First-principles data

At the HSE06 level, Cl substituting for S (ClS) in ordered GeSe0.75S0.25 (P-1, #2) (an ordered alloy) shows a distance from the Cl atom to its nearest neighbour, Ge (charge +1) of 2.51 Å and a displacement of the Cl atom from the lattice site (charge +1) of 0.16 Å.
According to DD-RSH-CAM, Cl on Ge's site in diamond-cubic Ge (Fd-3m) has a distance from the Cl atom to its nearest neighbour, Ge (charge +1) of 2.49 Å, a displacement of the Cl atom from the lattice site (charge +1) of 0.49 Å, a distance from the Cl atom to its nearest neighbour, Ge (charge 0) of 2.53 Å, a displacement of the Cl atom from the lattice site (charge 0) of 0.97 Å, a distance from the Cl atom to its nearest neighbour, Ge (charge -1) of 2.38 Å and a displacement of the Cl atom from the lattice site (charge -1) of 1.44 Å.